Calculations on Ir2InSn (space group P4/mmm) with LDA yield an electronic density of states near the Fermi level (within about 0.2 eV) of 0.269 states/eV per atom.
Calculations on Ga2Sc3N5 (space group C2/m) with LC-ωPBE (remark: without LO-TO splitting) yield an ω_max(Γ) of 741 1/cm.